First-principles data

r2SCAN (VASP) gives Pb on Ru's site at the intrinsic stacking fault on (111) in ruthenium (space group Fm3̄m) (remark: not checked against measurements; the reference site may not be converged) a segregation energy at the site closest to the fault plane (negative = bound) of 1.026 eV and a segregation energy at the lowest-energy site near the fault (negative = bound) of -0.072 eV.